When (001) cleavage of Bi2O2Se (I4/mmm) (anti-ThCr2Si2-type structure, cut between atomic planes 1.81 Å apart, with Se outermost on one side and Bi on the other) is calculated with r2SCAN meta-GGA, the largest magnetic moment on any atom after rigid separation by 2.6 Å is 0.36 μ_B and the largest magnetic moment on any atom after rigid separation by 3.6 Å is 0.42 μ_B.
We ran PBEsol on rescaled r²SCAN geometries on an isolated 2.97 nm thick (112) slab of Al3Ti (I4/mmm) (Al3Ti-type (D0₂₂), slab of 13 atomic layers) (remark: functionals differ widely on its moments) and found that its highest atom-resolved magnetic moment is 0.00 μ_B.
We ran r2SCAN meta-GGA on cleavage along a (10-10) plane doped with Mn at Ta sites in TaN (P-6m2) (WC structure type, 2.95 Mn/nm² = 1 per 4 primitive 2D cells, no net cell charge, interplanar spacing at the cut 1.70 Å, terminations N and Ta on the two faces) (remark: r2SCAN probably overstates the clean faces' magnetism) and found that its largest magnetic moment on any atom after rigid separation by 2.2 Å is 3.73 μ_B and its largest local moment μ_max in the unrelaxed, widely separated halves is 3.76 μ_B.